DFT results

Mg3AuAg2 (P4/mmm) by EAM (force field) => lowest zone-center optical phonon frequency (negative if imaginary) 79.30 1/cm
CoNiTe₄ (C2/m), (010) surface plane, 7.7 Å thick by DFT-PBEsol => near-Fermi-level density of states (DOS, window half-width ≈ 0.2 eV) 0.558 states/eV per atom
MgSnGe₂O₆ (R3), 2D form, N = 2 layers by r2SCAN+SOC (remark: doubtful) => ionization potential 6.19 eV
chalcopyrite-type ZnSiP₂, Pb substitutional on Si (PbSi), substituted fraction x = 1/8 by SevenNet-0 (machine-learned potential) => ΔE_sub 2.06 eV
YCu₃Ga₂ (P6₃/mmc), (10-10) surface plane, 7.1 Å thick by DFT (r2SCAN) => work function 4.24 eV
Na₂WO₄ (I4₁/amd), Nb substitutional on W (NbW), substituted fraction x = 1/4 by DFT (r2SCAN) => net spin magnetization integrated over the cell 1 μB, largest single-site spin moment (m_max) 0.201 μB
Ta₅Sb₄ (I4/m), (001) surface plane, 3.5 Å thick by PET-OMat-S (machine-learned potential) => surface energy γ 1.47 J/m²
Ca₃LaNi₈ (R3m), neutral vacancy on the Ca sublattice (VCa) (next to 1 Ca, 3 La and 12 Ni), 36-atom cell, μi = μi(pure element) by r2SCAN+rVV10 => E_form 0.39 eV
In₄P₂AsSb (P3m1), (11-20) surface plane, 10.7 Å thick by vdW-DF2 => ionization potential 5.13 eV
InAl₄As₃Sb₂ (C2) by hybrid DFT (HSE06) => a 13.22 Å, b 5.944 Å, unit-cell parameter c 9.386 Å, density ρ 4.376 g/cc, mean nearest-neighbour distance 2.523 Å, β angle of the conventional unit cell 134.7 °
RbCaSb (P4/nmm), (100) surface plane, 10.7 Å thick by vdW-DF3-opt2 => E_vac − E_CBM 2.63 eV
Sr₂AgCuAs₂ (P-6m2), neutral vacancy on the As sublattice (VAs) (next to 3 Cu), supercell size: 24 atoms by CAM-B3LYP (remark: doubtful) => calculated largest energy gap near the Fermi level 0.265 eV, calculated highest occupied to lowest unoccupied eigenvalue gap 0.000 eV, net spin magnetization integrated over the cell 0.500 μB, largest single-site spin moment (m_max) 0.035 μB
tetragonal BaMoO₄, Li substitutional on Mo (LiMo), substituted fraction x = 1/8 by hybrid DFT (HSE06) (remark: doubtful) => calculated largest energy gap near the Fermi level 2.165 eV; vs measured: undoped BaMoO4 (scheelite, I41/a): optical gap = 4.3 eV (powder, solid-state synthesis at 900 C, crystallite size 154 nm, UV-Vis absorption)
Na₄NiPdCr₂F₁₄ (C2/m) by DFT-PBEsol => average distance between Ni and its 6 nearest neighbours 1.960 Å, average distance between Pd and its 6 nearest neighbours 2.148 Å
Ba₃Hf₂InO₉ (P-3m1) by hybrid DFT (HSE06) => near-Fermi-level density of states (DOS, window half-width ≈ 0.4 eV) 0.603 states/eV per atom
InB₂P₂As (P3m1) by DFT (LDA) (remark: doubtful: it includes the strain energy of another functional's geometry) => E_form 0.12 eV per atom
Y₂PtSi (P2₁/m), (001) surface plane, 14.6 Å thick by PET-OMAD-S (machine-learned potential) => surface energy γ 1.27 J/m²
IrAg₂CuAl₄ (P3m1), (11-20) surface plane, 6.3 Å thick by r2SCAN+SOC (remark: doubtful: the cells may differ in a second way, such as a distortion that only some of them made, so their differences needn't come from the stated change) => work function 4.64 eV
In₆GaBi (P4/mmm), Pb substitutional on In (PbIn) (next to 4 Ga and 8 In), substituted fraction x = 1/24 by hybrid DFT (HSE06) => near-Fermi-level density of states (DOS, window half-width ≈ 0.4 eV) 0.427 states/eV per atom
Mn₃B₂ (P4/mbm) by hybrid DFT (HSE06) => net magnetization 1.46 μB per atom
TiAu₈ (I4/mmm) by DFT (r2SCAN) => density ρ 17.19 g/cc, mean nearest-neighbour distance 2.846 Å, a 8.895 Å, unit-cell parameter c 3.964 Å, average distance between Au and its 12 nearest neighbours 2.919 Å
Sr₂Al₃Sn (R-3m) by r2SCAN+D3(BJ) => near-Fermi-level density of states (DOS, window half-width ≈ 0.4 eV) 0.386 states/eV per atom
Rh₃Cu₅ (R-3m), neutral vacancy on the Rh sublattice (VRh), supercell size: 32 atoms by DFT (r2SCAN) => mean radial displacement of the defect's first coordination shell (positive outward) -0.038 Å, maximum change in position of a host atom 0.056 Å
Hf₃TiS₃Se₅ (Pm) by PET-MAD-S 1.6+D3(BJ) (machine-learned potential) (remark: without LO-TO splitting) => highest phonon wavenumber at q = 0 (without LO–TO splitting) 314 1/cm
Ti₂NbZn₃ (P4/mmm) by DFT-PBEsol => elastic stiffness c33 176.0 GPa, elastic stiffness c44 114.2 GPa, Poisson's ratio (Voigt–Reuss–Hill average) 0.327
Tl₂CSe₃ (C2/c) by DFT-PBEsol (remark: doubtful) => mh* (harmonic average over directions) 0.852 m0
PbRuTeO₆ (P312), neutral native Pb interstitial (Pbᵢ), supercell size: 27 atoms by hybrid DFT (HSE06) => calculated largest energy gap near the Fermi level 1.077 eV, calculated highest occupied to lowest unoccupied eigenvalue gap 1.077 eV, net spin magnetization integrated over the cell 4 μB, largest single-site spin moment (m_max) 1.478 μB
Pb₅SnS₅Se (P3m1) by DFT (r2SCAN) => a 4.229 Å, unit-cell parameter c 20.78 Å
bct Sn (I4/mmm), (001) surface plane, 21.9 Å thick by MGGAC => calculated band-gap energy 0.00 eV; vs measured: bulk Sn (α): band gap = 0.0 eV (300 K, direct)
Ba₂Sr₂Zn (I4/mmm), (001) surface plane, 13.4 Å thick by DFT-PBEsol => work function 2.63 eV
Mo₄Cr (I4/m), (110) surface plane, 9.7 Å thick by HISS => near-Fermi-level density of states (DOS, window half-width ≈ 0.2 eV) 0.616 states/eV per atom
Ag₃Cu₂ (I4/mmm) by DFT-PBEsol => near-Fermi-level density of states (DOS, window half-width ≈ 0.2 eV) 0.286 states/eV per atom, Hill-averaged shear modulus GH 38.61 GPa, E_Hill 105.7 GPa, elastic stiffness c11 189.6 GPa, elastic stiffness c12 89.55 GPa, elastic stiffness c13 124.2 GPa